Computed values

At the DFT-r2SCAN level, Ti2Al3 (Fdd2) shows an elastic stiffness C44 of 78.9 GPa, an elastic stiffness C55 of 87.2 GPa and an elastic stiffness C66 of 57.4 GPa.
According to DFT-r2SCAN, Al11FeLa (C2/m) has an elastic stiffness C11 of 157 GPa, an elastic stiffness C12 of 49.7 GPa, an elastic stiffness C13 of 58.8 GPa, an elastic stiffness C22 of 170 GPa, an elastic stiffness C23 of 63.4 GPa and an elastic stiffness C33 of 114 GPa.
At the DFT-r2SCAN level, Al2ZnY (Cmcm) shows an elastic stiffness C44 of 36.0 GPa, an elastic stiffness C55 of 73.6 GPa and an elastic stiffness C66 of 62.2 GPa.
At the r2SCAN+rVV10 level, Au2La3As4 (C2/m) shows an elastic stiffness C46 of 8.3 GPa.